Calculated properties

Q: What does r²SCAN give for glassy Si17.5La14Al7.4O48.8N12.2 (remark: a learned potential made the glass)?
A: The formation energy E_f is -2.886 eV atom⁻¹.

Q: What does r2SCAN+rVV10 give for glassy SbTeSe (atomic ratio Sb:Te:Se = 6:36:58) (remark: a learned potential made the glass)?
A: The density (d) is 5.012 g/cc, the Young's modulus (Y) is 15.7 GPa, the mean coordination number ⟨r⟩ is 2.16, the avg. bond length is 2.586 angstrom and the ΔEf is 0.0695 eV atom⁻¹.

Task: estimate the r2SCAN+rVV10 result for amorphous Zn45Ge30W20Ga5 oxide (remark: a learned potential made the glass).
Answer: density (d) 5.350 g/cc, Young's modulus (Y) 61.4 GPa, average cation coordination number 4.48, avg. bond length 1.882 angstrom and ΔEf -1.85 eV atom⁻¹

Task: estimate the r²SCAN result for glassy Ta9.8Ti9.8Si5.4Te6.7O68.3 (remark: a learned potential made the glass).
Answer: static dielectric constant 17.3

Q: What does r2SCAN with HSE06's shift give for glassy GeSiPS (atomic ratio Ge:Si:P:S = 50:8:11:31) (remark: a learned potential made the glass)?
A: The refractive index (1550 nm) is 3.802.

Q: What does r2SCAN with HSE06's shift give for glassy Si18.8B12.5P3.5O65.2 (remark: a learned potential made the glass)?
A: The theoretical band gap energy by the Tauc method is 7.88 eV and the refractive index (633 nm) is 1.460.

Task: estimate the r2SCAN with HSE06's shift result for glassy La22.2Zr14.8O63 (remark: a learned potential made the glass).
Answer: theoretical band gap energy by the Tauc method 5.19 eV and refractive index (633 nm) 2.110

Q: What does r2SCAN with HSE06's shift give for glassy Hf20.1Si9.9Y4.1O66 (remark: a learned potential made the glass)?
A: The theoretical band gap energy by the Tauc method is 5.76 eV and the refractive index (633 nm) is 1.905.

Q: What does r2SCAN with HSE06's shift give for amorphous Ti75Pb15Bi10 oxide (remark: a learned potential made the glass)?
A: The theoretical band gap energy by the Tauc method is 3.70 eV and the refractive index (633 nm) is 2.414.

Q: What does r²SCAN give for glassy Si32.3Zr6.2O30.8N30.8 (remark: a learned potential made the glass)?
A: The static dielectric constant is 8.57.

Q: What does r²SCAN give for glassy Si20.3B10.9K7.8O60.9 (remark: a learned potential made the glass)?
A: The static dielectric constant is 5.05.

Task: estimate the r²SCAN result for amorphous Co57B24Fe19 (remark: a learned potential made the glass).
Answer: density (d) 8.001 g/cc, mean coordination number ⟨r⟩ 12.1, avg. bond length 2.400 angstrom and ΔEf -0.000484 eV atom⁻¹

Task: estimate the HSE06 result for glassy Si15.4Mg14.9Al11Ti2.6O33.7N22.4 (remark: a learned potential made the glass).
Answer: theoretical E_gap (incl. tail states) 3.51 eV

Q: What does r2SCAN with HSE06's shift give for glassy Ta16.7Pb8.3Ti8.3O66.7 (remark: a learned potential made the glass)?
A: The theoretical band gap energy by the Tauc method is 3.99 eV and the refractive index (633 nm) is 2.195.

Task: estimate the a learned potential result for glassy Al15.5Y13.8Si9O61.8.
Answer: mass per unit volume 3.687 g/cc, total atom concentration 77.07 atoms/nm³ and average cation coordination number 5.065

Task: estimate the r2SCAN with HSE06's shift result for glassy Zn19Si8.7W7.6Mg2.7O62 (remark: a learned potential made the glass).
Answer: theoretical band gap energy by the Tauc method 4.31 eV and refractive index (633 nm) 1.841

Q: What does r²SCAN give for glassy Si37.4B2.4O24.1N36.1 (remark: a learned potential made the glass)?
A: The static dielectric constant is 6.56.

Q: What does r²SCAN give for melt-quenched amorphous CoB (atomic ratio Co:B = 67:33) (remark: a learned potential made the glass)?
A: The density (d) is 7.944 g/cc, the mean coordination number ⟨r⟩ is 11.8, the avg. bond length is 2.325 angstrom and the ΔEf is -0.00981 eV atom⁻¹.

Q: What does r²SCAN give for amorphous Si78B12Al10 oxynitride with 20% N (remark: a learned potential made the glass)?
A: The static dielectric constant is 4.71.

Task: estimate the r2SCAN with HSE06's shift result for glassy BN (atomic ratio B:N = 62:38, 2.147 g/cc) (remark: a learned potential made the glass; this method failed a lab check: refractive index).
Answer: refractive index (633 nm) 2.396

Task: estimate the r2SCAN+rVV10 result for glassy La27.3Nb9.1O63.6 (remark: a learned potential made the glass).
Answer: density (d) 5.936 g/cc, Young's modulus (Y) 80.2 GPa, average cation coordination number 6.66, avg. bond length 2.374 angstrom and ΔEf -3.53 eV atom⁻¹

Task: estimate the r2SCAN+rVV10 result for glassy SiC:H (15 at.% Si, 73 at.% C and 12 at.% H, 2.847 g/cc) (remark: a learned potential made the glass).
Answer: Young's modulus (Y) 354 GPa, mean coordination number ⟨r⟩ 3.72, avg. bond length 1.669 angstrom, ΔEf 0.472 eV atom⁻¹ and pressure P 12 GPa

Q: What does r2SCAN+rVV10 give for glassy Zn26W7.9Si5.5O60.6 (remark: a learned potential made the glass)?
A: The density (d) is 5.484 g/cc, the Young's modulus (Y) is 70.0 GPa, the average cation coordination number is 4.47, the avg. bond length is 1.913 angstrom and the ΔEf is -2.02 eV atom⁻¹.

Q: What does r²SCAN give for melt-quenched amorphous Fe2CoP (remark: a learned potential made the glass)?
A: The density (d) is 7.268 g/cc, the mean coordination number ⟨r⟩ is 12.0, the avg. bond length is 2.532 angstrom and the ΔEf is -0.162 eV atom⁻¹.